Simulation summary

| Formula | Space group | Case | Method | Remark | Result | expt. |
|---|---|---|---|---|---|---|
| Sc₃GaN | Pm-3m | neutral nitrogen-on-gallium antisite (NGa), 35 atoms/cell | r²SCAN+SOC | - | electronic density of states near the Fermi level (within about 0.4 eV) 0.542 states/eV per atom | - |
| BeSnPAs | I2₁2₁2₁ | bismuth dopant on a tin site (BiSn), 1 in every 10 substituted | WC | doubtful: the moment doesn't fit the electron count, so bands are partly filled on this k-mesh | M_tot per cell 0.885 μ_B; maximum site-projected spin moment 0.072 μ_B | - |
| chalcopyrite MgSiP₂ | - | - | HSE06 | - | a-axis lattice constant 5.719 Å; c-axis lattice parameter 10.18 Å | a = 5.718 Å (chalcopyrite, 298 K) |
| HfPt₅Al | P4/mmm | neutral aluminum self-interstitial (Alᵢ), 28 atoms/cell | OFR2 | - | electronic density of states near the Fermi level (within about 0.4 eV) 0.141 states/eV per atom | - |
| RhPt | I41/amd | (110) surface, 8.2 Å film | HSE06 | - | calculated energy band gap 0.0 eV | - |
| Ag2CdGeS4 | Pmn21 | Bi substituting for Ge, 1 in 4 | r²SCAN+D3(BJ)-ATM | - | M_tot per cell 1 μ_B; maximum site-projected spin moment 0.175 μ_B | - |
| TiMnRuSn (110) surface | F-43m | slab thickness = 4.3 Å | MACE-MPA-0 (machine-learned potential) | - | γ_surf 1.5 J/m2 | - |
| Cu₈Al₃ | C2/m | - | r²SCAN+SOC | - | electronic density of states near the Fermi level (within about 0.4 eV) 0.264 states/eV per atom | - |
| Mg₂SSe (110) surface | I-42d | slab thickness = 8.2 Å | PBEsol+D3(BJ) | - | ionization potential (IP) 6.3 eV | - |
| scheelite-type BaMoO₄ (001) surface | I4₁/a | slab thickness = 9.5 Å | r2SCAN | - | ionization potential (IP) 7.2 eV | - |
| Pb₂Bi₂S₃Po₂ | P-3m1 | selenium dopant on a polonium site (SePo), 1 in every 8 substituted | HSE06 | - | calculated max. energy gap near EF 0.630 eV; calculated energy separation between the highest filled and lowest empty states 0.630 eV | - |
| TiRu₃Al₂ | - | thin film exposing the (010) face, approx. thickness: 13 Å, orientation: {110} (parent cubic basis) | HSE03 | - | E_vac − EF 4.7 eV | - |
| Al2BAs3 | Imm2 | - | HSE06 | - | calculated energy band gap 1.4 eV | - |
| ZrUS₂Se₂ | Pmn2₁ | - | r2SCAN | - | maximum site-projected spin moment 1.891 μ_B; ΔE_mix vs. Pnma USSe and Pnma ZrSSe 29.96 meV per atom | - |
| CrAl₈ (001) surface | I4/mmm | slab thickness = 3.9 Å | r2SCAN | - | γ_surf 1.3 J/m2 | - |
| Co₂AgCu₂ | P3m1 | - | PBEsol+DMFT | - | largest long-lived d-shell local moment in the paramagnetic state 1.164 μ_B; largest instantaneous d-electron local moment 1.726 μ_B | - |
| ScPtGaAl | - | thin film exposing the (110) face, film thickness ~12 Å, plane indexed on the ordered lattice, Ti replacing the outermost Sc atoms | HSE06 | - | calculated energy band gap 0.0 eV | - |
| NbV4Pt5 | P4/mmm | (110) surface, 7.6 Å film | HISS | - | electronic density of states near the Fermi level (within about 0.2 eV) 0.735 states/eV per atom | - |
| HfPt3Se5Te3 | P3m1 | Sb substituting for Se (site 4 of 5), 1 in 15 | PET-OMat-S (machine-learned potential) | doubtful: it includes the strain energy of another functional's geometry | substitutional energy 0.1 eV | - |
| 2H-ScCuO₂ | - | yttrium dopant on a scandium site (YSc), 1 in every 8 substituted | PET-OMat-S (machine-learned potential) | - | substitutional energy 0.2 eV | - |
| Y₂Pt₅Cu₅ | Pmmm | neutral hydrogen at an interstitial site (Hᵢ), 24 atoms/cell | optB88-vdW | - | electronic density of states near the Fermi level (within about 0.4 eV) 0.367 states/eV per atom | - |
| La₄CoBi₂ (100) surface | I4/mmm | slab thickness = 5.0 Å | HSE06 | doubtful: it includes the strain energy of another functional's geometry | γ_surf 0.7 J/m2 | - |
| CsHg | P-1 | zinc dopant on a mercury site (ZnHg) (9-fold site), 1 in every 16 substituted | r2SCAN | - | substitutional energy 0.8 eV | - |
| PtAu₃ | P-6m2 | cobalt dopant on a platinum site (CoPt), 1 in every 9 substituted | HSE06 | doubtful: the run may have ended in a false, metastable or unconverged electronic or spin state | DOS spin polarization near EF -4.66 %; M_tot per cell 3.626 μ_B; maximum site-projected spin moment 2.452 μ_B | - |